Task: estimate the DFT (PBEsol) result for a (101) surface slab of V₅W₄Ru (thickness ≈ 9 Å, indexed as {510} in the underlying cubic cell, Cr substituted for the outermost V).
Answer: calculated band gap 0.0 eV

Task: estimate the DFT (PBEsol) result for a bromine-for-tellurium substitution (site 4 of 4) in Sn₄AsTe₇ [P3̄m1, #164] (1 in every 21 substituted) (remark: doubtful: it includes the strain energy of another functional's geometry).
Answer: substitution energy E_sub -0.6 eV

Q: What does hybrid DFT (HSE06) give for Ga4NAsPSb [C2]?
A: The theoretical density is 5.454 g/cc, the average nearest-neighbour interatomic distance is 2.181 Å, the average distance between As and its 4 nearest neighbours is 2.456 Å and the average distance between P and its 4 nearest neighbours is 2.378 Å.

Q: What does HSE12 give for a (100) surface slab of CuBiO₃ (~10 Å thick, indexed on the ordered crystal's axes, outermost Bi replaced by Sb) (remark: doubtful: this k-mesh is coarse for a metal)?
A: The WF is 6.3 eV.

Task: estimate the DFT (r2SCAN) result for MgYRh₄Sb₂ [R3̄m, #166].
Answer: volume per atom 17 Å3/atom

Task: estimate the TASK result for a neutral vacant oxygen site (3-fold site) in BiFeAl₂O₆ [R3, #146] (supercell size: 40 atoms) (remark: not the ground state; doubtful: a label or description may not fit the structure that was computed).
Answer: net spin magnetization integrated over the cell 18 μB and maximum local spin moment 4.103 μB

Task: estimate the DFT (PBEsol) result for Rh₂Pd₃ [R3̄m, #166].
Answer: volume per atom 14 Å3/atom

Q: What does DFT (PBEsol) give for the (110) surface plane of Ba₅Mg [P4/mmm, #123] (thickness t = 9.2 Å)?
A: The electronic density of states near the Fermi level (within about 0.2 eV) is 1.786 states/eV per atom.

Task: estimate the r2SCAN+rVV10 result for NbFeNiGa [I4̄m2, #119].
Answer: ΔH_f -0.2 eV/atom

Task: estimate the DFT (r2SCAN) result for Cl substituting for N (site 2 of 2) in Ta2N [P-31m] (1 in 9).
Answer: lattice constant a 5.352 Å, cell parameter along the c axis 4.980 Å, doped-site bond distance d_avg, averaged over the 6 nearest neighbours 2.370 Å and change in average atomic volume 3.333 %

Task: estimate the DFT (r2SCAN) result for the (110) surface plane of Rb₃CrH₆ [Fm3̄m, #225] (thickness t = 6.2 Å).
Answer: maximum local spin moment 2.332 μB

Q: What does DFT (PBEsol) give for a mercury-for-indium substitution (11-fold site) in Pt₂In₃ [P3̄m1, #164] (1 in every 18 substituted)?
A: The substitution energy E_sub is 0.6 eV.

Task: estimate the DFT (r2SCAN) result for the (010) surface of In2Au2Sn [P21/m] (7.1 Å film).
Answer: WF 4.4 eV

Task: estimate the vdW-DF2 result for a neutral vacant selenium site (site 2 of 6) in Ga₂Al₂TeSe₃ [P3m1, #156] (relative to the pure elements, supercell of 48 atoms) (remark: doubtful: it includes the strain energy of another functional's geometry).
Answer: defect formation enthalpy ΔH_f 2.1 eV

Task: estimate the hybrid DFT (HSE06) result for the (10-10) surface of Sc4Ag2InAl [R-3m] (7.0 Å film) (remark: doubtful: it includes the strain energy of another functional's geometry).
Answer: surface energy σ 1.4 J/m2

Task: estimate the vdW-DF-cx result for a neutral copper-on-selenium antisite defect (4-fold site) in CsCuZrSe₃ [Cmcm, #63] (relative to the pure elements, supercell of 36 atoms) (remark: doubtful: it includes the strain energy of another functional's geometry).
Answer: defect formation enthalpy ΔH_f 3.8 eV